With DFT-PBEsol, we obtain for cubic HfO3Sr a calculated energy gap of 3.79 eV. Measurements on it find a band gap of 6.1 eV (cubic perovskite).

Calculations on Ba2NdO6Sb (No. 148) (-3.6% [0001] uniaxial strain) with DFT-PBEsol yield a maximum site-projected spin moment of 2.818 μ_B.

Calculations on Bi (Im-3m) with DFT-r2SCAN yield a density of states within about 0.2 eV of the Fermi energy of 0.647 states/eV per atom and a mean Fermi speed of 13.73 10⁵ m/s.

Calculations on an ultrathin sheet of ordered AlSe0.5S0.5 with DFT-PBE yield a mean nearest-neighbor separation of 2.376 angstrom, a separation of the outermost nuclei along the surface normal of 3.391 angstrom, a lattice constant a of 3.700 angstrom, a cell length b of 9.968 angstrom and a mean distance d_avg of the 4 nearest atoms from the Al site of 2.452 angstrom.

With Stillinger-Weber (force field), we obtain for ordered Cd0.5Hg0.5S0.25Te0.75 (No. 6) ((100) in-plane biaxial strain of +1.2%) a strain energy of 1.629 meV per atom and an average of the two in-plane principal stresses (tension taken as positive) of 0.670 GPa.

With DFT-PBEsol, we obtain for YSc2In2N5 (Imm2) (-0.8% biaxial strain in the (001) plane) a longest center-to-vertex distance in the In coordination polyhedron of 2.395 angstrom and an out-of-plane strain ε⊥ for the (001) orientation of 0.507 %.

Calculations on Bi2Pd (No. 58) with DFT-PBEsol yield a density ρ of 11.14 g/cm^3, a mean nearest-neighbor separation of 2.732 angstrom, a lattice constant a of 5.507 angstrom, a cell length b of 6.866 angstrom, a unit-cell parameter c of 4.135 angstrom and a mean distance d_avg of the 6 nearest atoms from the Pd site of 2.755 angstrom. In experiments on Bi2Pd (α, C2/m), the density is 11.65 g/cm³ (X-ray density).

With DFT-PBEsol, we obtain for PbBr2 (P42/mnm) (+1% biaxial strain in the (001) plane) a mean electronic dielectric constant ε∞ of 5.202 and an orientationally averaged refractive index in the long-wavelength limit of 2.281. Experiment gives unstrained PbBr2 (Pnma) a refractive index of 2.53 (white light).

Calculations on Bi2Co3In2Pd3 (No. 25) (+2% biaxial strain in (010), no Poisson relaxation) with DFT-PBEsol yield a density of states within about 0.2 eV of the Fermi energy of 0.826 states/eV per atom, a DOS spin polarization near EF of -28.51 %, a maximum site-projected spin moment of 1.411 μ_B, a strain energy of 12.59 meV per atom and an average of the two in-plane principal stresses (tension taken as positive) of 5.343 GPa.

Calculations on Al3AsP4Sb2 (No. 160) with revTPSS yield a density of states within about 0.2 eV of the Fermi energy of 0.249 states/eV per atom.

Calculations on CoGeLi2O4 (No. 10) (+1% [010] uniaxial strain) with DFT-PBEsol yield a magnetic moment of 0.38 Bohr magnetons per atom.

With PET-OMat-S (machine-learned potential), we obtain for Fe3In2 (R-3m) a lowest zone-center optical phonon frequency (negative if imaginary) of 73.74 cm^-1.